Computed values

We ran r2SCAN+rVV10 on V2SiSe5 (P-1) (remark: the magnetic order is undecided) and found that its maximum on-site magnetic moment is 1.93 μB, its spontaneous magnetization is 0.00 T, its abs(P(E_F)) is 0.00 % and its ferromagnetic stabilization energy relative to the lowest competing magnetic order is -18 meV per magnetic atom.
We ran r2SCAN+U+rVV10 on BaFe2O3(OH)2·9H2O (P-1) and found that its maximum on-site magnetic moment is 3.69 μB, its spontaneous magnetization is 0.00 T and its ferromagnetic stabilization energy relative to the lowest competing magnetic order is -244 meV per magnetic atom.
When TiNbVSn (Pmmm) is calculated with r2SCAN, the maximum on-site magnetic moment is 1.79 μB, the spontaneous magnetization is 0.00 T, the abs(P(E_F)) is 0.00 % and the ferromagnetic stabilization energy relative to the lowest competing magnetic order is -120 meV per magnetic atom.
When Mo2O5 (P-1) is calculated with HSE06, the maximum on-site magnetic moment is 1.32 μB, the spontaneous magnetization is 0.00 T and the ferromagnetic stabilization energy relative to the lowest competing magnetic order is -32 meV per magnetic atom.